DFT results

P-6m2 WN(0001) on Pbcm PbO(100) was studied in r2SCAN+rVV10 with HSE06 band edges (remark: this method failed a lab check: a barrier's change between two metals on one substrate), where its E_c − E_F at the interface equals 0.610 eV and its E_F − E_v at the interface equals 2.29 eV.
Within r2SCAN+rVV10 with HSE06 band edges, L12 ScRh3(111) on hexagonal BeO(0001)A (remark: this method failed a lab check: a barrier's change between two metals on one substrate) is found to have an E_c − E_F at the interface of 5.50 eV and an E_F − E_v at the interface of 4.10 eV.
Zn(10-10)/1L phosphorene was studied in r2SCAN+rVV10, where its change in vacuum level upon adsorption of the 2D material equals 0.0716 eV.
Within r2SCAN+rVV10, cubic La2O3(110) grown on orthorhombic CaSnO3(001) is found to have a separation work of 1.82 J/m², a d_min (film–substrate) of 2.07 angstrom and an interface dipole potential step ΔV of -2.07 eV.
Within HSE06 + spin-orbit coupling, the junction between Ge and In0.0625Al0.8125Ga0.125As (substrate: GaAs(110)) (remark: this method failed a lab check: barrier for electrons) is found to have a conduction band offset (In0.0625Al0.8125Ga0.125As relative to Ge) of 0.120 eV.
Pt(111) on ZrO2(100) (polar orthorhombic hafnia structure) was studied in r2SCAN+rVV10 (remark: this method failed a lab check: a work of adhesion's change between two substrates), where its ideal work of separation (W_sep) equals 1.41 J/m², its min(W_sep, 2γ_metal) equals 1.41 J/m² and its contact angle equals 109 degrees.
monoclinic TiS3(10-1) grown on cubic SrTiO3(110) was studied in r2SCAN+rVV10, where its separation work equals 0.601 J/m², its d_min (film–substrate) equals 2.09 angstrom and its interface dipole potential step ΔV equals 0.286 eV.
Within r2SCAN+rVV10, tetragonal TiH2(101) grown on hexagonal Zr5Ge3(0001) is found to have a separation work of 2.21 J/m², a d_min (film–substrate) of 2.00 angstrom and a contact potential of 0.212 eV.